Calculated properties

Calculations on a Zn atom (bonded to 4 O at 1.94 to 2.05 Å) (the higher in coupling of 2 such) in non-crystalline In-Zn oxide of metal composition In:Zn = 1:2 (pristine structure from quench run 5) with LAK on r2SCAN geometries (remark: such values missed their lab check; a learned potential made the glass) yield a quadrupole coupling C_Q of ⁶⁷Zn of -12.1 MHz.